Calculated properties

Crystal; Space group; Functional; Result
trigonal Ag2PtI6; P-31m; r2SCAN+rVV10; "mean Bader atomic volume of silver 20.6 Å³; mean Bader atomic volume of platinum 18.6 Å³; mean Bader atomic volume of iodine 41.3 Å³"
tetragonal RhPd2Zn5; I4/mmm; DFT-r2SCAN; "mean Bader atomic volume of rhodium 18.1 Å³; mean Bader atomic volume of palladium 16.1 Å³; mean Bader atomic volume of zinc 12.0 Å³"